Computed values

fluorite CoSi₂ Σ11 (113)[1-10] STGB containing Ag substituted for Si, solute coverage 1.07 atoms/nm² / DFT-r2SCAN / smallest distance between an silver atom and any silicon atom 2.47 Å / smallest distance between an silver atom and any cobalt atom 2.58 Å / segregation-induced normal expansion of the grain boundary, relative to the undecorated boundary 0.06 Å